First-principles data

1. tetragonal MgFeTiO₄ [P4₁22]: r2SCAN+U magnetic moment per atom 0.00 μ_B/atom
2. La4Sn2O [P21/m]: r2SCAN magnetic moment per atom 0.27 μ_B/atom